* Dy2HoIn3Te6 (C2/m): r2SCAN+rVV10 states at Fermi level with spin-orbit coupling 0.018 per eV per atom
* ScNiCuSn (F-43m): DFT-r2SCAN states at Fermi level with spin-orbit coupling 0.38 per eV per atom
* Na₂CrHf₂Te₆ (C2/m): r2SCAN+rVV10 states at Fermi level with spin-orbit coupling 0.13 per eV per atom
* KHg₂F₇ (Cmmm): DFT-r2SCAN states at Fermi level with spin-orbit coupling 0.28 per eV per atom
* MgSn₄ (P2₁/c): DFT-r2SCAN states at Fermi level with spin-orbit coupling 0.36 per eV per atom
* Sr₂Pd₄Sn₃As (P4̄m2): DFT-r2SCAN states at Fermi level with spin-orbit coupling 0.44 per eV per atom
* Zr₂Te₃ (C2/m): r2SCAN+rVV10 states at Fermi level with spin-orbit coupling 0.55 per eV per atom
* Am₂O₂Cl (P3̄m1): DFT-r2SCAN states at Fermi level with spin-orbit coupling 1.23 per eV per atom